## bare Ni(110), recoil ejection of Ni from the surface, kick along the outward normal to the Ni atom, which has 7 Ni-Ni bonds to the surface and is outermost, 0.68 nm² cell at 0 K, one trajectory after a recoil of 5.728 eV
r2SCAN molecular dynamics results
restoring force on Ni at 143.95 fs: 0.45 eV/Å